At the MACE-MPA-0 (machine-learned potential) level, ZnCdSn4O6 (Pm) shows a G_VRH of 11.10 GPa, a Young's modulus (Voigt–Reuss–Hill average) of 28.11 GPa, a VRH Poisson's ratio of 0.266, a longitudinal wave velocity of the polycrystalline aggregate of 2.586 km s⁻¹, a polycrystalline transverse sound velocity of 1.460 km s⁻¹ and a Debye temperature derived from elastic moduli of 178.4 K.
At the PBEsol+DMFT level, intermetallic ZrMn2Zn3 (P4/mmm, #123) ((001) plane strained biaxially by -3%, remaining dimensions unchanged) shows a largest lasting magnetic moment of any d shell in the paramagnetic regime of 3.166 μB and an instantaneous d-shell moment (maximum over sites) of 3.368 μB.
According to HSE, ordered YSi1.25Ge0.75 (C2, #5) has an E_form of -0.55 eV/atom.
According to MS-B86bl, elpasolite CrKCs2F6 has a calculated bandgap energy of 3.34 eV.
At the rVV10 level, intermetallic YRuZn4 (F-43m, #216) shows a bulk modulus B0 of 109 GPa.
At the B3PW91 level, Na4GaI5 (sodium gallium iodide) (C2/m, #12) shows a calculated minimum direct band gap of 4.453 eV.
At the MACE-MPA-0+D3(BJ) (machine-learned potential) level, HfBaSb2O8 (P-3m1, #164) shows a bulk modulus B0 of 65 GPa.
According to PET-OMat-S (machine-learned potential), LaV2B2 (lanthanum vanadium boride) (I4/mmm, #139) has an E_form of -0.14 eV/atom.
According to HSE, Ni4SnSb (nickel tin antimonide) (P4mm, #99) (shear strain of +4.5% between the [001] and [110] directions) has an electronic DOS in a window of about ±0.2 eV centered on the Fermi energy of 0.413 states/eV per atom, an energy difference ΔE with respect to the unstrained lattice of -4.450 meV/atom and a stress in shear of -2.268 GPa.
At the r2SCAN+D3(BJ) level, TiPtSe4 (P2/m) (on the lattice of TiPtS4) shows a mean nearest-neighbour distance of 2.497 Å and a ⟨dNN⟩ (Se site, 3-fold coordination) of 2.503 Å.
At the HSE level, B4BiAsSb2 (Amm2, #38) (biaxially strained by -0.8% in the (001) plane) shows a unit cell dimension a of 3.631 Å, a b-axis length of 7.269 Å, a unit-cell parameter c of 10.40 Å, a mass per unit volume of 6.907 g/cm^3, a mean nearest-neighbour distance of 2.168 Å and a shortest As–X distance (X in the first shell) of 2.106 Å.
According to GGA-PBEsol, Ce2PdGe (cerium palladium germanide) (P21/m, #11) has an E_form of -0.63 eV/atom.
According to revTPSS, intermetallic Mg3LaHf2 (P4/mmm, #123) (remark: doubtful: it includes the strain energy of another functional's geometry) has an E_form of 0.16 eV/atom.
At the PET-OMat-S (machine-learned potential) level, intermetallic MgPd4Zn2Ga (Cmmm, #65) shows a bulk modulus B0 of 127 GPa.
At the r²SCAN level, Cd4S3Se (Pc) shows an E_form of -0.78 eV/atom.
According to SCAN, intermetallic VRu2Zn (Fm-3m, #225) has an electronic DOS in a window of about ±0.2 eV centered on the Fermi energy of 0.779 states/eV per atom and an avg. Fermi velocity vF of 3.538 10⁵ m/s.
According to PBEsol+DMFT, CsRb2RhO4 (cesium rubidium rhodium oxide) (I-4m2, #119) (under uniaxial strain of -2% in the [001] direction) has a largest lasting magnetic moment of any d shell in the paramagnetic regime of 0.725 μB, an instantaneous d-shell moment (maximum over sites) of 1.538 μB and a ratio of the quasiparticle effective mass to the band mass of 1.500.
At the GGA-PBEsol level, Cs2NpBr6 (cesium neptunium bromide) (Fm-3m, #225) (remark: not the ground state; doubtful: a reported test of magnetic order or of stability may not show what is said of it) shows a net magnetic moment μ of 0.33 μB/atom.
At the PET-OMat-S (machine-learned potential) level, intermetallic Li4Cu3 (I4/mmm, #139) shows a mean atomic volume of 14.0 A^3/atom.
At the HSE level, Sc4Si3GeO14 (R-3m) shows an E_form of -3.15 eV/atom.
According to GGA-PBEsol, intermetallic Ba5Sr3Ca2Zn2 (I4mm, #107) (ordered I4mm structure with 53% unlike-atom pairs) has a mean atomic volume of 44.3 A^3/atom.
According to HSE06+D3(BJ), C5H10N2Te2 (C2/c, #15) (at 6 gigapascals) has an average electron effective mass of 0.96 m0.
According to GGA-PBEsol, Rb3TcO4 (rubidium technetium oxide) (I-42m, #121) (under uniaxial strain of -2% in the [100] direction) has an average electron effective mass of 1.45 m0.
At the r²SCAN level, CaRuCuSi2 (F222) (I-4m2 order) shows a mean atomic volume of 16.3 A^3/atom.
At the GGA-PBEsol level, HfBa2OS3 (Immm, #71) shows a mean atomic volume of 23.4 A^3/atom.
At the HSE level, Pb5SnSe6 (lead tin selenide) (P-3m1, #164) (under uniaxial strain of +3% in the [0001] direction) shows a calculated minimum direct band gap of 0.598 eV, an energy difference ΔE with respect to the unstrained lattice of 3.857 meV/atom and a uniaxial stress (tension positive) of 1.635 GPa.
At the HSE level, La2NiCuSi4 (lanthanum nickel copper silicide) (Amm2, #38) (remark: doubtful: it includes the strain energy of another functional's geometry) shows an E_form of -0.77 eV/atom.
According to GGA-PBEsol, Sr2Ca3Ni2 (C2/m) has a lowest zone-center optical phonon frequency (negative if imaginary) of 70.56 1/cm.
According to GGA-PBEsol, Hf2FePtSb2 (hafnium iron platinum antimonide) (I-42d, #122) (biaxially strained by -1.2% in the (001) plane) has a harmonic mean of the directional hole effective masses of 1.224 m0, an energy difference ΔE with respect to the unstrained lattice of 5.081 meV/atom and an average of the two in-plane principal stresses (tension taken as positive) of -3.527 GPa.
At the TPSS level, Nb3TaAsP3 (Cm, #8) (biaxially strained by -1.5% in the (001) plane) shows an electronic DOS in a window of about ±0.2 eV centered on the Fermi energy of 0.135 states/eV per atom.
According to GGA-PBEsol, Ca2ZrSnO6 (calcium zirconium tin oxide) (Pmm2, #25) has a calculated minimum direct band gap of 3.224 eV.
According to HSE, CdBaPCl (R3m, #160) (lattice parameters set to BaSrPCl values) has a calculated bandgap energy of 1.73 eV.